Simulation summary

## In2S3 (R-3), (11-20) surface, 12.9 Å film
LDA results
ionisation energy: 6.7 eV

## RhPd, (110) surface slab, ~8 Å thick ({100} of the parent cubic lattice), outermost Pd replaced by Ag
PBE results
work function: 4.9 eV

## rutile VO2, (1 0 0)-oriented surface, 4.5 Å thick layer
r2SCAN results
remark: doubtful: it includes the strain energy of another functional's geometry
surface formation energy: 0.9 J m-2

## trigonal InGa2AsSb2 (P3m1), (11-20)-oriented surface, 8.8 Å thick layer
r2SCAN results
ionisation energy: 4.9 eV

## monoclinic PtSSe (P21/m), point defect Va_S (q = 0), supercell of 24 atoms
PBE+D3(BJ) results
remark: doubtful: the average over energy may be far from the value at the Fermi level itself, and can even change the other way
DOS within ~0.4 eV of EF: 0.267 states/eV per atom

## hexagonal Mn2P (P-62m)
LDA results
DOS within ~0.4 eV of EF: 0.985 states/eV per atom
spin polarization near the Fermi level: 18.49 %
maximum spin magnetic moment on a single atom: 2.440 μB
lab value: ordered moment 0.02 μB (hexagonal, for Mn, 4.2 K, Mn I site)

## pyrite-type CdS2, point defect Cl_S, 12.5% Cl substitution
r2SCAN results
remark: doubtful: the moment doesn't fit the electron count, so bands are partly filled on this k-mesh
total magnetization of the cell: 0.826 μB
maximum spin magnetic moment on a single atom: 0.324 μB

## C40 NbGe2, (0001)-oriented surface, 4.5 Å thick layer
r2SCAN results
remark: doubtful: it includes the strain energy of another functional's geometry
surface formation energy: 1.7 J m-2

## VPtSi, (110) surface slab, slab thickness of about 8 Å, indexed in the ordered cell, Si atoms nearest the surface replaced with Pb
RPBE results
remark: doubtful: the gap is so narrow that the bands may be crossed or inverted
theoretical band gap Eg: 0.0 eV

## Sn2SiGe3 (P3m1), neutral Sn vacancy (site 2 of 4), 36-atom cell
LDA results
theoretical energy separation between the highest filled and lowest empty states: 0.000 eV

## orthorhombic Ti2GaAl (Pmmm), (1 1 0)-oriented surface, 9.3 Å thick layer
PBE results
DOS within ~0.2 eV of EF: 1.126 states/eV per atom

## SnGe3Te4 (Cm), (010) surface, 10.6 Å film
HSE06 results
theoretical band gap Eg: 0.7 eV

## orthorhombic Pt2GeSi (Pmn21), (1 0 0)-oriented surface, 7.3 Å thick layer
PBE results
work function: 4.8 eV

## orthorhombic Ge5Si (Imm2), (1 0 0)-oriented surface, 8.1 Å layer with hydrogen surface passivation
PBE0@PBE results
ionisation energy: 5.2 eV

## tetragonal BaHfFe2Si2 (P4mm)
PBE results
DOS within ~0.4 eV of EF: 0.762 states/eV per atom

## trigonal Pb2SnSe3 (P-3m1), (11-20)-oriented surface, 8.6 Å thick layer
r2SCAN results
surface formation energy: 0.3 J m-2